DFT results

When a Ga atom (in C2H6Ga; bonded to 2 C, and to 2 Al of the surface) of reacted GaMe3 (split into C2H6Ga (on Al) and CH3 (on Al)) on bare Al(111) (coverage 0.91 per nm²) is calculated with r2SCAN ΔSCF on r2SCAN+rVV10 geometries (remark: its lab check passed, but had no case like this; its calibration, in a metal, may not carry over; other products may be lower), the gallium 2p3/2 electron binding energy below the Fermi level after calibration against a single experimental peak is 1116.19 eV.

We ran r2SCAN-D4//ωB97X-D3(BJ) on gaseous ZrO2 (name: zirconium dioxide) and found that its first adiabatic ionization energy is 8.90 eV.

When the aqueous equilibrium [SbCl3(H2O)] + Cl⁻ ⇌ [SbCl4(H2O)]⁻ is calculated with PBE0-D3(BJ)/SMD//B3LYP-D4 with 12 explicit outer waters (remark: the same calculation in ωB97M-V/SMD missed its lab check; the method's mean absolute error on like measurements is 2.2 log units), the log10 of the association constant at 25 °C is 0.2.

When Hf0.5Zr0.5O2:Y,Ta (3.12 and 3.12 cat%, respectively) in the monoclinic P21/c phase (zero pressure, one Hf15Zr15YTaO64 SQS) is calculated with r2SCAN+rVV10, the ECN of Ta is 6.6, the mean Ta bond length is 2.045 angstrom, the ECN of O is 3.4 and the mean O bond length is 2.134 angstrom.

We ran rev-vdW-DF2 on SiH2OC(CF3)(CHC(CF3)(O)) on the (111) surface of iridium (remark: a pose with a barely broken bond is lower; some starts fell apart, so it may be short-lived) and found that its q_Bader(ads) is -0.14 e, its work function change upon adsorption at one adsorbate per 1.61 nm² is 0.18 eV and its harmonic ν_max of the adsorbate is 3009 cm-1.

When a slab of Pca2_1 HfO2(111) in contact on both sides with the (111) surface of short-circuited copper electrodes (monodomain ferroelectric 6 cation layers thick, fcc Cu strained to be commensurate with it, sharp interfaces, zero of polarization at cubic fluorite) is calculated with RPBE on r2SCAN+rVV10 geometries (remark: the same calculation in HSE06 missed its lab check; the electrode is strained by up to 6.2%; an electrode reconstructed), the conduction-band offset from the electrode Fermi level (P away from the interface) is 1.74 eV, the EC − EF at the interface that the polarisation points towards is 1.59 eV, the depth of the valence-band maximum below the electrode Fermi level (P away from the interface) is 2.79 eV and the hole injection barrier at the electrode to which the polarization points is 2.94 eV.

We ran non-spin-polarized r2SCAN+rVV10//rev-vdW-DF2 on CNH* decomposition to CN* + H* on ScSi(010) (remark: the same calculation in rev-vdW-DF2 missed its lab check; these minima needn't be the lowest) and found that its forward activation energy from the local minimum immediately preceding the transition state is 0.143 eV and its reverse activation energy relative to the adjacent product-side local minimum is 1.603 eV.

We ran DFT-PBEsol on a periodic stack of TiO2 and SiO2 (101) layers sharing one rutile lattice (1 and 1 cation planes in turn, stress-free, space group P21, the ideal rutile cell's axes, single domain at 0 K and fixed strain) (remark: the same calculation in r2SCAN+rVV10 missed its lab check; the cell is polar, so this may be a frozen ferroelectric's response; undoped rutile TiO2 comes out much too soft) and found that its lowest principal static k-value is 28.2, its second-largest eigenvalue of the total (electronic + ionic) dielectric tensor is 56.8 and its static relative permittivity εr (maximum principal value) is 62.7.